Calculated properties

TiNb2C2 (space group P-3m1) was studied in r²SCAN, where its E_form equals -0.69 eV atom⁻¹.
Within r2SCAN+U, CuFeV4O12 (space group C2) is found to have an E_form of -2.08 eV atom⁻¹.